amorphous InGaZnO4, O atom (bonded to 2 In and 2 Zn; 3.37 Å from the defect) at an O vacancy (charge +2; the missing O was bonded to 2 In and 1 Zn; nearest metals Zn at 2.0 Å, In at 2.1 Å, In at 2.3 Å, Zn at 2.7 Å and Zn at 3.1 Å) by LAK on r²SCAN geometries (remark: such values missed their lab check; a learned potential made the glass) => quadrupole coupling C_Q of ¹⁷O 3.08 MHz